With r2SCAN+rVV10, we obtain for ordered Sn₀.₅Si₀.₅C₃ in Amm2, orthorhombic (+1% uniaxial strain along [010]) a volume of 15.8 Å³/atom.

With PBEsol, we obtain for Mg2CdZnO4 in P3m1 a volume of 12.9 Å³/atom.

With PBEsol, we obtain for Pt2NiAl3 in P-4m2 (at 12 GPa) a volume of 15.3 Å³/atom.

With PET-OMat-S (machine-learned potential), we obtain for CoNiB in Aem2, orthorhombic (-0.75% biaxial strain in the (100) plane) a volume of 8.6 Å³/atom.